Calculated properties

crystal & symmetry & system & theory & remark & surface energy γ [J m-2] & experiment \\
\hline
rocksalt MnO & - & (001) facet, 13.0 Å slab & PBEsol & not the ground state & 0.66 & - \\
BaS$_{2}$ & #63 & (001) facet, 9.0 Å slab & PBE+D3(BJ) & - & 0.53 & - \\
YSc$_{2}$InN$_{4}$ & #119 & (100) facet, 6.9 Å slab & PET-OMAD-S (machine-learned potential) & - & 1.06 & - \\
NiAs-type MoN & #194 & (10-10) facet, 7.5 Å slab & PBE & doubtful: it includes the strain energy of another functional's geometry & 1.45 & - \\
Ge3C & P3m1 & (11-20) surface, 3.6 Å film & r2SCAN & doubtful: it includes the strain energy of another functional's geometry & 0.44 & - \\
CuO & #131 & (101) facet, 7.6 Å slab & LDA+U & doubtful: it includes the strain energy of another functional's geometry & 1.22 & - \\
In & #229 & (110) facet, 7.9 Å slab & PET-OMat-S (machine-learned potential) & - & 0.25 & In (I4/mmm): mean surface energy = 0.63 J/m² (generally measured just below melting point) \\
TiGeO4 & Pmn21 & (100) surface, 8.7 Å film & PBE & doubtful: it includes the strain energy of another functional's geometry & 1.37 & - \\
zabuyelite (Li2CO3) & C2/c & (001) surface, 8.7 Å film & PBE & - & 0.17 & - \\
beta-tin-type InSb & #119 & (100) facet, 5.8 Å slab & CHGNet 0.3.0 (machine-learned potential) & - & 0.10 & - \\
MgZnTe$_{2}$ & #156 & (11-20) facet, 4.4 Å slab & PBEsol & - & 0.28 & - \\
MnFeSe2 & P-3m1 & (11-20) surface, 3.8 Å film & PET-OMat-S (machine-learned potential) & - & 0.11 & - \\
Pt$_{4}$Pd & #12 & (100) facet, 4.0 Å slab & PET-MAD-S 1.6 (machine-learned potential) & - & 2.00 & - \\
NbMo & #65 & (010) facet, 18.2 Å slab & PBEsol & - & 2.74 & - \\
Li$_{2}$AlGa$_{2}$As & #156 & (11-20) facet, 4.3 Å slab & PBEsol & - & 0.71 & - \\
CuPt-ordered Ga$_{2}$PAs & - & (11-20) facet, 4.0 Å slab & WC & doubtful: it includes the strain energy of another functional's geometry & 0.60 & - \\